According to HSE06 (relaxed in HSE06), O-site vacancy in an amorphous InGaZnO₄ model cooled at 3 K/ps (S6 (168-atom structural model)) (remark: a learned potential made the glass; not checked against measurements; the RPA puts such levels lower in energy) has a transition level below conduction band (+2/0, between each charge's most stable site) of -0.25 eV.